Computed values

Calculations on Rb2CaBr2I2 [I4/mmm] (on the lattice of Rb2CaCl2I2) with r²SCAN yield a bulk modulus of 24 GPa.
With HSE, we obtain for Sc6Cu2Ga3Sn [I4mm] an atomic volume of 19.0 Å^3/atom.
Calculations on PbSiTeO6 [P-6c2] with GGA-PBEsol yield a hole effective mass (harmonic mean over directions) of 0.705 m₀, a VRH shear modulus G of 51.63 GPa, a Young's modulus (Voigt–Reuss–Hill average) of 135.5 GPa, an elastic stiffness c11 of 259.8 GPa and an elastic stiffness c12 of 126.4 GPa.
Calculations on La2GaAl2Sb [P-6m2] with TM yield a formation energy from the elements of -0.66 eV per atom.